[r²SCAN] Mg12La (I4/mmm), (301) face: surface energy γ = 0.88 J m⁻²
[MPB, on r2SCAN with the gap of HSE06] LiGeB6 (Cmce): short-wavelength limit of anomalous group-velocity dispersion in a waveguide = 618 nm
[r2SCAN+rVV10] BiThSb (I4/mmm): volume = 30.8 Å^3/atom
[r²SCAN] MnCaPH (P4/nmm): largest atomic magnetic moment = 3.58 μB, μ_0M = 0.00 T, energy gain of the FM state over the most stable alternative spin configuration = -481 meV per magnetic atom
[r²SCAN] CaCuP3 (P212121): shear modulus μ = 40 GPa, modulus of elasticity in tension = 102 GPa
[r2SCAN+D3] TaCdBa2O6 (Fm-3m): net spin moment = 0.00 μB/atom
[HSE06] W7AlLiSi13N28 (R3): calculated band-gap energy (incl. SOC) = 2.87 eV
[r²SCAN] W3NbSn3LaO16 (P1): calculated Kane energy E_P of the lowest direct interband transition = 1.00 eV
[rev-vdW-DF2] Na2N (Imm2): heat of formation = -0.03 eV per atom
[r²SCAN] InAuTi (F-43m), (100) face: surface energy γ = 1.66 J m⁻²
[r²SCAN] Ti2InC (P63/mmc): ρ_calc = 6.15 g/cc, formation energy ΔE_cp relative to the most competing phases = -43 meV/atom, cohesive energy = 5.63 eV per atom, density of states at the Fermi energy = 0.28 per eV per atom [measured: density 6.19 g/cm³ (X-ray diffraction)]
[r2SCAN+rVV10] ordered Hf0.5Zr0.5O2 (P-4m2): ρ_calc = 8.33 g/cc, formation energy ΔE_cp relative to the most competing phases = 32 meV/atom, cohesive energy = 7.81 eV per atom
[r2SCAN+rVV10] cristobalite-like germanium(IV) selenide (I-42d): ρ_calc = 4.73 g/cc, formation energy ΔE_cp relative to the most competing phases = -34 meV/atom, cohesive energy = 3.46 eV per atom [measured: GeSe2 (orthorhombic): density 4.345 g/cm³; GeSe2 (phase not stated): cohesive energy 3.14 eV per atom (heats of formation)]
[r²SCAN] Sc5S4Cl2 (P3m1): ρ_calc = 3.30 g/cc, formation energy ΔE_cp relative to the most competing phases = 17 meV/atom, cohesive energy = 5.29 eV per atom, density of states at the Fermi energy = 0.63 per eV per atom
[HSE06] CaTa2O4 (Pbcn): heat of formation = -2.74 eV per atom
[r2SCANh] Ga2GeSi2As2Se2 (C2): volume = 23.1 Å^3/atom